According to GFN1-xTB (tight binding), Ge7C (space group Pmm2) (remark: without LO-TO splitting) has a highest optical phonon frequency at Γ of 438 1/cm.
According to r²SCAN, calcium cadmium zinc sulfide (CaCdZn2S4) (space group Amm2) (ε_[100] = -0.75%, uniaxial) (remark: without LO-TO splitting) has a highest optical phonon frequency at Γ of 325 1/cm.